First-principles data

r²SCAN+rVV10 run on CaGa6Te10 (C2, no. 5) finished: distance to the next valence band = 0.12 eV